Simulation summary

Compound & Case & Functional & Remark & Isotropic ¹⁷⁷Hf hyperfine coupling a [MHz] & Axial ¹⁷⁷Hf hyperfine coupling b (A∥ = a + 2b) [MHz] \\
\hline
monoclinic HfO$_{2}$ & (C$_{O}$–V$_{O}$) defect complex, charge -1, spin 1/2, on the O site with 4 Hf at a mean 2.20 Å and the O site with 3 Hf at a mean 2.08 Å, about C1 symmetry, nucleus: Hf with 5 O at 2.09 to 2.20 Å and 1 C at 2.11 Å, 4.1 Å from the atom with the most spin & PBEsol on HSE06 geometries & hardly checked against measurements for such a metal; the orbital term is left out, and may be large; the isotropic part lacks core polarization & 36.8 & 4.73 \\